Computed values

optB86b-vdW on r2SCAN geometries predicts that Rh diffusion via vacancies in Rh in #225 (matrix self-diffusion) has an intrinsic diffusion activation energy (equilibrium vacancies) of 3.95 eV.
HSE06 on r2SCAN geometries predicts that an In atom (bonded to 5 O; 3.14 Å from the defect) at an O vacancy holding one H (charge -1; as H on metal; the missing O was bonded to 1 In, 1 Ga and 1 Zn; nearest metals In at 1.7 Å, Zn at 1.8 Å, Ga at 2.3 Å, In at 3.7 Å and In at 4.2 Å) in underdense amorphous InGaZnO4 of density 4.75 g/cm³ (remark: such values missed their lab check, which had only other elements; a learned potential made the glass; metals trap two of the electrons, and in HSE06 such forms are almost never as stable as charge +1) has a C_Q(¹¹⁵In) of 149 MHz.
rev-vdW-DF2//r2SCAN+rVV10 gives the reaction Cu(acac)2* → Cu(acac)2(g) at the added Cu atom (originally bonded to 3 Cu) on adatom-bearing Cu(111) (surface unit cell of 1.37 nm²) (remark: not checked against measurements; crowded by its periodic images) an E_des of the etch product of 1.46 eV.
harmonic transition-state theory on optB88-vdW//rev-vdW-DF2 gives H2* dissociation to 2 H* on Ir(111) pre-covered with 9.7 O atoms/nm² (1.03 nm² surface supercell) (remark: the same calculation in rev-vdW-DF2 missed its lab check on clean surfaces' barriers; the layer rearranges into a higher form than its reference, and a lower one may exist; the barrier may be too high, as the path starts above the reactants' lowest state; a stray imaginary mode, so a lower structure may lie near; the search may have missed a lower arrangement of the layer; DFT didn't follow the whole path) a log10 kb (s⁻¹ per site, unit coverages) at 300 °C of 12.3.
r2SCAN+rVV10//rev-vdW-DF2 predicts that the reaction Mo(acac)2* + O* → Mo(acac)* + CH3C(O)2CHC(CH3)O* on Mo(321) (acac: acetylacetonate) (remark: the same calculation in rev-vdW-DF2 missed its lab check; a much lower path may exist; only an estimate, as no saddle converged) has an activation energy relative to the separately adsorbed reactants of 2.45 eV.
RPBE//rev-vdW-DF2 predicts that the reaction CH3C(C)CHCC* → CH3C(C)CHC* + C* on Ru(0001) precovered with 11.8 O per nm² (1.02 nm² cell) has a forward barrier Ea,fwd, referenced to the adsorbed reactant of 1.86 eV, an Ea,rev (from separately adsorbed products) of 1.25 eV and a transition-state destabilization relative to the clean surface, both energies referenced to the gas (positive = less stable) of 3.30 eV.
HSE06 on r2SCAN+rVV10 geometries predicts that polar orthorhombic HfO2 whose cation sites are 6.25% La and 6.25% Y, with 3.12% of the O sites vacant to compensate (cell relaxed to zero stress, single Hf28La2Y2O62 SQS, all units switched together through Pbcm, oxygen penetrating the cation planes) has a theoretical Eg (at the transition state) of 5.06 eV.
rev-vdW-DF2//r2SCAN+rVV10 gives the etch step (*O)(*Si)(*SiH)SiF + HF(g) + H2O(g) → (*O)(*SiH)SiF2 + *SiH + H2O(g) (HF breaking the Si-Si back bond, with H2O as the proton's relay; O inserted in one of its back bonds) on hydrogen-passivated Si(100)-2×1 surface with one hydrogen atom on each dimer atom (1.18 nm² supercell) (remark: not checked against measurements) a ΔE_ads of the co-adsorbed reactant pair (negative if favorable) of -0.84 eV, an overall reaction energy (isolated reactants to isolated products) of -1.35 eV, a relative energy of the adsorbed product state (separated reactants = 0) of -1.66 eV and an E_des of the gaseous product of 0.31 eV.
binary-encounter-Bethe (BEB) theory on Hartree-Fock orbitals with an ωB97M-V threshold gives gaseous AsI (name: arsenic monoiodide) (remark: not checked against measurements) a 10 eV total electron ionisation (EI) cross-section of 0.457 Å², a 12 eV total electron ionisation (EI) cross-section of 1.42 Å², a 15 eV total electron ionisation (EI) cross-section of 3.44 Å², a 20 eV total electron ionisation (EI) cross-section of 5.87 Å², a 30 eV total electron ionisation (EI) cross-section of 8.45 Å² and a 50 eV total electron ionisation (EI) cross-section of 9.68 Å².
r2SCAN+rVV10 predicts that one H2O molecule in Al2O3 (amorphous) (energetically preferred site in one glass model, centered 2 Å from the nearest atom of the unperturbed network, closest approach H–O at 1.42 Å, guest at rest) (remark: a learned potential made the glass; for the intact gas, which may also react with the glass) has a net Bader charge on the molecule of -0.10 e, a max. bond length (molecule) of 1.014 Å, a largest single-atom displacement of the glass network of 0.22 Å and a glass deformation energy E_def of 0.80 eV.
ωB97M-V/C-PCM//B3LYP-D4 predicts that the aqueous reaction HF + Si(OH)3(OSiF(OSi(OH)3)2) → Si(OH)4 + Si(OH)3(OSiF2(OSi(OH)3)) (undissociated molecules at 1 mol/L in pure water, no explicit solvent) (remark: checked against only a few measurements) has a ΔG of reaction (25 °C) of -9.6 kJ/mol.
ωB97M-V//ωB97X-D3(BJ) gives the pre-reaction complex of the gas-phase ligand exchange Ta(CH3)3Cl2 + SiH2Cl2 → Ta(CH3)2Cl3 + SiH2ClCH3 (spin multiplicity 1) (remark: not checked against measurements) a H_rel (298 K, separated reactants as zero) of -12.8 kJ/mol.
B2GP-PLYP-D3(BJ)//ωB97X-D3(BJ) gives gaseous WO2I2 (name: diiododioxotungsten) (remark: not checked against measurements) a VIE of 9.99 eV, an ionization energy (adiabatic) of 10.07 eV and an electron affinity (adiabatic) of 2.23 eV.
PBEsol ΔSCF on r2SCAN+rVV10 geometries gives an N atom (in C11H24N3Zr; bonded to 2 C and Zr; accepting an H bond from O; one of 2 alike) of reacted ZrCp(NMe2)3 (turned into C11H24N3Zr (with H from the slab, on O)) on α-cristobalite SiO2(101) with 4.9 single silanols per nm² (coverage 0.61 per nm²) (remark: not checked against measurements; other products may be lower) a N 1s core-level shift relative to N bonded to 2 C and Zr in gas-phase ZrCp(NMe2)3 of 0.16 eV.
transition-state theory on r2SCAN+rVV10 predicts that Mo(C6H6)2 adsorbed on β-Si3N4(0001) surface terminated with 6.0 OH nm⁻² and 6.0 NH nm⁻² (in-plane cell area 1.50 nm², pressure of the gas 10 Pa) (remark: not checked against measurements; a structure isn't fully relaxed; the slab has a lower form) has a log10 θeq of the intact molecule at 250 °C, neglecting reactions of -6.9.
HSE predicts that S replacing O in monoclinic ZrO2 in #14 (4e Wyckoff site with mixed coordination by zirconium (3) and oxygen (1), ⟨d⟩ = 2.21 Å over all neighbours) (remark: a charge may not be stable; the host's gap may be too narrow) has a (0/2-) defect level above the top of the valence band of 5.25 eV and a (0/2-) defect level below the bottom of the conduction band of 0.01 eV.
HISS predicts that Sn replacing Hf in baddeleyite-type HfO2 (spin magnetic moments of 1 and 0 μB in charge states -1 and -2, respectively) (remark: one charge is never the lowest (negative U); such barriers missed their lab check, and real ones can be far lower) has a ΔEb for electron capture, q = -1 (classical, from potential energy curves along the configuration coordinate) of 0.02 eV and a ΔEb for e⁻ capture (Marcus), initial charge state -1 of 0.01 eV.
r2SCAN+rVV10//rev-vdW-DF2 predicts that the step c-[CH2CH2CH2CHCHCH](ad) → chd(ad) + H(ad) on the (110) facet of W (chd: 1,3-cyclohexadiene) (remark: not checked against measurements) has a reaction energy at infinite separation of the adsorbed species of -0.64 eV.
ωB97M-V//ωB97X-D3(BJ) predicts that gaseous Hf(OMe)4(CO) (name: carbonyltetramethoxohafnium) has a C(2p) character of the attached electron's orbital at the anion's equilibrium geometry of 52 %, an O(2p) character of the attached electron's orbital at the anion's equilibrium geometry of 27 %, a Hf(5d) character of the attached electron's orbital at the anion's equilibrium geometry of 15 %, an excess-electron orbital weight outside the occupied free-atom shells (relaxed anion) of 5 % and an excess-electron orbital RMS radius (optimised anion) of 1.7 Å.
scalar-relativistic LDA predicts that a pair of neutral Cl and Hg atoms in vacuum (zero of energy at infinitely separated atoms, lowest electronic state obtained) (remark: not checked against measurements) has an interaction energy at a separation of 2.2 Å of -1.507 eV.
transition-state theory on optB88-vdW//r2SCAN+rVV10 gives the reaction [C4H9O3P]H* + MoCl5 → [C4H9O3P]MoCl4* + HCl at a full inhibitor layer of butylphosphonic acid (bound by BuPO3H2 + OH* → PC4H10O3* + H2O; 4.7 per nm²), less one molecule per cell, on amorphous Ta2O5 with 4.7 OH per nm² (1.27 nm² cell, gas at 10 Pa) (remark: not checked against measurements; a chelated product may be lower; from a constrained structure, not a true saddle; one patch of a glass that a learned potential made; the products lie above the transition state; the reference layer relaxed to a lower form; the separated products may be too high; the slab has a lower form; with estimated vibrations) a log10 of net reaction events per site per second at 250 °C, disregarding competing reactions of 4.1, a log10 of net reaction events per site per second at 400 °C, disregarding competing reactions of 4.0 and a log10 of net reaction events per site per second at 550 °C, disregarding competing reactions of 3.8.
PBE0-D3(BJ) on r2SCAN+rVV10 geometries predicts that one Ne atom in Si2N2O (amorphous) (energetically preferred site in one glass model, centered 3.19 Å from the nearest atom of the unperturbed network, closest approach Ne–O at 3.19 Å) (remark: not checked against measurements; a learned potential made the glass) has a solution energy E_sol (gas-phase reference, negative = bound) of -0.11 eV.
r2SCAN+rVV10 predicts that Mo_4 on monolayer h-BN (adsorbed without reacting with the surface) (remark: this method missed its lab check; the flat form isn't level) has an energy of the heaped or upright form less the flat-lying form of -0.43 eV.
LAK on r2SCAN geometries gives a Ga atom (bonded to 5 O; 2.37 Å from the defect) at interstitial H (charge -1; as a hydroxyl; nearest metals Ga at 2.4 Å, Ga at 2.4 Å, Ga at 2.5 Å, Ga at 2.5 Å and Ga at 2.6 Å) in non-crystalline Ga-Zn oxide of metal composition Ga:Zn = 2:1 (remark: such values missed their lab check; a learned potential made the glass; metals trap two of the electrons, and in HSE06 such forms are almost never as stable as charge +1) a ⁷¹Ga C_Q of -11.0 MHz.
transition-state theory on RPBE//r2SCAN+rVV10 gives the reaction AsH2* + H* → AsH* + H2(g) (elimination from an adsorbed fragment; the group's H leaves with the other site's H) at the two atoms of one dimer (Ge-AsH2 and Ge-H) on otherwise H-covered Si(001)-2×1 (2.36 nm² cell) (remark: not checked against measurements; a spin crossing wasn't calculated) a log10(k/s⁻¹) at 400 °C of 2.3, a log10(k/s⁻¹) at 600 °C of 5.0, a log10(k/s⁻¹) at 800 °C of 6.8 and a log10(k/s⁻¹) at 1000 °C of 8.0.
HSE06 on r2SCAN geometries gives β-Ga2O3:B (C2/m) with [B] = 1.6×10²¹ cm⁻³ (4.17% of the Ga sites) (ordered array of neutral impurities, 4 nearest-neighbor O, pure host's r2SCAN lattice, local symmetry Cs, spin-orbit coupling neglected) (remark: not checked against measurements) a theoretical host Eg without dopants of 4.149 eV.
GGA-PBEsol gives rutile TiO2 with 1 Mg for Ti and 1 O vacancy in 8 formula units (lowest arrangement found, (101) film clamped to the lattice of SnO2, space group P1, the ideal rutile cell's axes) (remark: not checked against measurements; for one orientation of the dopants; the cell is polar, so this may be a frozen ferroelectric's response; undoped rutile TiO2 comes out much too soft; includes local shifts around the defects) a P_ionic from formal oxidation states of 20.1 μC/cm2.
TASK on r2SCAN geometries gives O-doped GaN (P63mc, 1.39% of N sites substituted, 6.1×10²⁰ cm⁻³) (non-SOC calculation, ordered array of neutral impurities, host at its undoped r2SCAN lattice constants) (remark: not checked against measurements) a doping-induced valence band edge shift (aligned at the host cores) of -0.036 eV, a spectral weight retained by the valence band edge of 99 %, an O-projected weight of the valence-band edge of 0.2 %, a doping-induced conduction band edge shift (aligned at the host cores) of -0.113 eV, a conduction-band-edge spectral weight after doping of 98 % and a CBM weight on O of 1.2 %.
harmonic transition-state theory on RPBE//rev-vdW-DF2 gives the reaction Cu(acac)2* → Cu(acac)* + acac* on Al-terminated θ-CuAl2(001) (acac: acetylacetonate) (remark: the surface itself rearranges; the saddle has no imaginary mode on a rigid slab; it probably has a faster way to split) a log10 kb (s⁻¹ per site, unit coverages) at 300 °C of 1.0.